First-principles data

Within DFT-PBEsol, AlRbSbH (space group R3m) is found to have a second-order elastic constant C33 of 42.22 GPa, a second-order elastic constant C44 of 13.69 GPa, an isotropic Poisson ratio (VRH) of 0.243, a vL (polycrystal) of 3.719 km/s, a vt (polycrystal) of 2.166 km/s and a θD^el of 239.0 K.
Within DFT-PBEsol, IrTa₇ (space group I4/mmm) is found to have a second-order elastic constant C33 of 332.0 GPa, a second-order elastic constant C44 of 96.35 GPa, an isotropic Poisson ratio (VRH) of 0.327, a vL (polycrystal) of 4.451 km/s, a vt (polycrystal) of 2.259 km/s and a θD^el of 293.0 K.
CuTiZr (space group P4/mmm) was studied in DFT-PBEsol, where its second-order elastic constant C33 equals 159.9 GPa, its second-order elastic constant C44 equals 77.37 GPa, its direction-averaged Drude plasma frequency equals 3.113 eV, its Drude ħω_p (ab-plane component) equals 3.353 eV, its bare c-axis plasma frequency ωp,c equals 2.568 eV and its direction-averaged ρλ equals 17.97 10⁻¹⁶ Ω m².
Within DFT-PBEsol, Ta3V2CN4 (space group P-6m2) is found to have a second-order elastic constant C33 of 839.4 GPa, a second-order elastic constant C44 of 208.1 GPa, an isotropic Poisson ratio (VRH) of 0.225, a vL (polycrystal) of 7.357 km/s, a vt (polycrystal) of 4.380 km/s and a θD^el of 672.0 K.
TaNi5 (space group P-62m) was studied in DFT-PBEsol, where its second-order elastic constant C33 equals 409.0 GPa, its second-order elastic constant C44 equals 79.84 GPa, its isotropic Poisson ratio (VRH) equals 0.343, its vL (polycrystal) equals 5.546 km/s, its vt (polycrystal) equals 2.713 km/s and its θD^el equals 403.2 K.
Within hybrid DFT (HSE06), AlHf₂B₆ (space group P6/mmm) is found to have a second-order elastic constant C33 of 393.7 GPa, a second-order elastic constant C44 of 192.1 GPa, an isotropic Poisson ratio (VRH) of 0.176, a vL (polycrystal) of 7.609 km/s, a vt (polycrystal) of 4.773 km/s and a θD^el of 741.1 K.
Within DFT-PBEsol, Pd₂LaSrAs₂ (space group P-3m1) is found to have a second-order elastic constant C33 of 106.5 GPa, a second-order elastic constant C44 of 33.58 GPa, a direction-averaged Drude plasma frequency of 3.493 eV, a Drude ħω_p (ab-plane component) of 4.255 eV, a bare c-axis plasma frequency ωp,c of 0.614 eV and a direction-averaged ρλ of 26.46 10⁻¹⁶ Ω m².
PtNbS₂Se₂ (space group P-3m1) was studied in optB88-vdW, where its second-order elastic constant C33 equals 37.05 GPa, its second-order elastic constant C44 equals 12.54 GPa and its isotropic Poisson ratio (VRH) equals 0.264.